Calculated properties

## U2(C2O4)F6·2H2O (C2/c)
r2SCAN+U results
square root of the a-axis mean-square displacement of C at 298 K: 0.085 Å
C rms displacement from equilibrium along b, ⟨u_b²⟩^(1/2), at 298 K: 0.108 Å
u_rms,∥c(C, 298 K): 0.100 Å
square root of the a-axis mean-square displacement of O at 298 K: 0.113 Å
O rms displacement from equilibrium along b, ⟨u_b²⟩^(1/2), at 298 K: 0.117 Å
u_rms,∥c(O, 298 K): 0.127 Å

## L12 NbZn3 (Pm-3m)
DFT-r2SCAN results
ω_max: 252 cm-1
DOS-weighted average phonon frequency ω_av: 166 cm-1
θ_D (from mean phonon frequency): 318 K
largest frequency gap in the phonon band structure: 0 cm-1
zero-point vibrational energy: 30.8 meV per atom
heat capacity per unit mass at constant volume and 298 K: 0.326 kJ/(kg K)

## CuScSeS (C2/m)
DFT-r2SCAN results
shortest Cu–S distance: 2.30 Å
shortest Cu–Se distance: 2.41 Å
shortest Sc–S distance: 2.56 Å

## Cs2CdV2O6Cl2 (Cm)
DFT-r2SCAN results
highest thickness-shear piezoelectric coupling K²: 7.2 %
thin-film piezo coefficient e31f (max.): 0.50 C/m²
(e_31,f²/ε)_max: 2.6 GPa

## CuP3O8 (C2/m), p-type transport
r2SCAN with spin–orbit coupling results
remark: The holes are so heavy that they may hop rather than move in bands, which the calculation assumes
thermopower at 600 K for a doping level of 1e+18 cm⁻³: 827 μV/K
thermopower at 600 K for a doping level of 1e+19 cm⁻³: 628 μV/K
thermopower at 600 K for a doping level of 1e+20 cm⁻³: 430 μV/K
thermopower at 600 K for a doping level of 1e+21 cm⁻³: 227 μV/K

## CuGaSeS (Cc), at 300 K
DFT-r2SCAN results
third-order force as a percentage of the second-order force for classical thermal displacements: 20
percent 4-phonon contribution to τ⁻¹ of heat-carrying phonons: 11
off-diagonal contribution to lattice thermal conductivity in percent: 2

## KMgPO4·H2O (Pmn21)
DFT-r2SCAN results
ΔH_f: -2.23 eV per atom

## La2MgNbO6 (P21/c)
r2SCAN and HSE06 results
static dielectric constant ε_0: 24.6